Compound & Symmetry & Functional & Result & experiment \\
\hline
Ba$_{2}$IZn$_{2}$ & P6$_{3}$/mmc & r2SCAN+rVV10 & crystal density 5.13 g/cm^3; cohesive energy per atom 2.68 eV per atom & - \\
2H-MoSe$_{2}$ & P6$_{3}$/mmc & r2SCAN+D4 & crystal density 6.61 g/cm^3; ΔE vs. competing phases -232 meV per atom & density = 6.9 g/cm³ \\
Hf$_{2}$O$_{5}$Sn & Amm2 & DFT-r2SCAN & crystal density 8.19 g/cm^3; ΔE vs. competing phases 122 meV per atom; cohesive energy per atom 6.85 eV per atom & - \\
AlSiY & P6$_{3}$/mmc & DFT-r2SCAN & crystal density 3.97 g/cm^3; ΔE vs. competing phases 32 meV per atom; cohesive energy per atom 4.76 eV per atom; density of states at the Fermi level 0.17 per eV per atom & - \\
HoZn & Pm$\bar{3}$m & DFT-r2SCAN & crystal density 8.70 g/cm^3; ΔE vs. competing phases -34 meV per atom; density of states at the Fermi level 0.95 per eV per atom & - \\
Ga$_{2}$O$_{2}$Se & Cmc2$_{1}$ & r2SCAN+D4 & crystal density 5.07 g/cm^3 & - \\
I$_{3}$NbO & C2 & r2SCAN+rVV10 & crystal density 5.19 g/cm^3; ΔE vs. competing phases 1 meV per atom; cohesive energy per atom 4.00 eV per atom & - \\
TiTcAl6 & Cmmm & DFT-r2SCAN & crystal density 4.29 g/cm^3; cohesive energy per atom 4.48 eV per atom; density of states at the Fermi level 0.317 per eV per atom & - \\